Simulation summary

Task: estimate the LAK on r²SCAN geometries result for an O atom (bonded to 1 In and 2 Zn at 1.88 to 2.03 Å) in amorphous InGaZnO4 of low density (5.24 g/cm³) (defect-free, quenched sample 7) (remark: such values missed their lab check; a learned potential made the glass).
Answer: ¹⁷O quadrupole coupling constant (C_Q) 4.80 MHz